Calculated properties

When the singly positively charged ClV defect in cubic SiC with Sn on a side site and Ge on a back site at a strain of (+0.83%, +2%, −2%) is calculated with r2SCAN hyperfine tensor, the anisotropic HFCC b of ¹³C at C1 is 20.6 MHz. When the NV⁻ center in diamond with three Si atoms at cap sites is calculated with r2SCAN hyperfine tensor, the anisotropic HFCC b of ¹³C at C1 is 28.6 MHz.